Simulation summary

Calculations on H$_{3}$O⁺-mediated hydrolysis of the Si–C bond of the SiC or SiCO model cluster Si(CH$_{2}$SiH$_{3}$)$_{2}$F-CH$_{2}$SiH$_{3}$ in water (3 more waters included explicitly, 1 mol dm⁻³ etchant, proceeds directly with no adduct) with ωB97M-V/C-PCM//B3LYP-D4 (remark: this method missed its lab check; probably too high, as the hydronium must stay beside the bond) yield a ΔG(separated reactants → reactant complex) at 25 °C of 51.1 kJ/mol, a Gibbs energy of the first transition state relative to the separated reactants (2 H transfers, 25 °C) of 175.1 kJ/mol, a ΔG (separated reactants → intermediate, bond uncleaved, T = 25 °C) of 163.4 kJ/mol and a relative free energy of the product complex (PC) at 25 °C, with the sum of the isolated reactants set to zero of -33.8 kJ/mol.

With scalar-relativistic PBE0, we obtain for a free pair of neutral cesium and osmium atoms (lowest potential curve found, separated-atom asymptote set to zero) (remark: not checked against measurements; lacks spin-orbit coupling, which matters here) an interaction energy ΔE$_{int}$ at 2 Å of 2.435 eV, an interaction energy ΔE$_{int}$ at 2.2 Å of 0.318 eV, an interaction energy ΔE$_{int}$ at 2.4 Å of -0.710 eV and an interaction energy ΔE$_{int}$ at 2.6 Å of -1.191 eV.

With r²SCAN+rVV10//rev-vdW-DF2, we obtain for the reaction CH3CHCH* → CH3CCH* + H* on Al/Sc-terminated Al3Sc(111) (remark: the same calculation in rev-vdW-DF2 missed its lab check) a forward activation barrier from the adsorbed reactant of 0.44 eV.

With HSE06 hybrid DFT, we obtain for a Si dangling bond (backed by three O) near the interface of SiO2 on Si(001) under 1.5% biaxial tension (3.6 Å into a-SiO$_{2}$ from interface 2, E$_{F}$ = E$_{VBM}$(Si), H$_{2}$ molecule reference) (remark: one site in one model; not checked against measurements) a formation energy in charge state +1, referenced to the H-passivated site of 1.97 eV, a formation energy in charge state 0, referenced to the H-passivated site of 1.96 eV and a formation energy in charge state -1, referenced to the H-passivated site of 3.70 eV.

Calculations on the reaction O-[C4H12NSi]* + HfI4 → O-HfI3* + [C4H12NSi]I at a full inhibitor layer of bis(dimethylamino)dimethylsilane (bound by SiMe2(NMe2)2 + H* → SiC4H12N* + C2H7N; 2.1 per nm²), less one molecule per cell, on amorphous SiO$_{2}$ surface with an OH density of 4.1 nm⁻² (1.45 nm² of surface per supercell) with ωB97M-V//r²SCAN+rVV10 (remark: not checked against measurements; one patch of a glass that a learned potential made; the reference layer relaxed to a lower form; the slab has a lower form) yield a transition-state energy relative to the separated reactants of 0.54 eV, a transition-state energy relative to the adsorbed state of 1.75 eV, an energy change of reaction from isolated reactants to adsorbed products of -0.44 eV and an overall energy change of reaction from isolated reactants to isolated products of 0.29 eV.

With RPBE//rev-vdW-DF2, we obtain for CH$_{3}$CH(CH$_{3}$)OH(ads) → CH$_{3}$CH(CH$_{3}$)O(ads) + H(ads) on the Ni(111) surface a forward activation barrier from the adsorbed reactant of 1.07 eV and a transition-state energy relative to the gas-phase reactant of 1.15 eV.

With B2GP-PLYP-D3(BJ)//ωB97X-D3(BJ), we obtain for the electron-impact fragmentation of NiCl$_{2}$(NH$_{3}$) gas into the cation NiCl(NH$_{3}$)⁺ and the atomic anion Cl⁻ (remark: not checked against measurements) a thermochemical threshold E$_{th}$(0 K) of 7.60 eV.

With RPBE, we obtain for the Σ19 (331)[1-10] symmetric tilt grain boundary in rock-salt ZrN (remark: not checked against measurements) an interfacial energy of the grain boundary of 1.972 J m-2.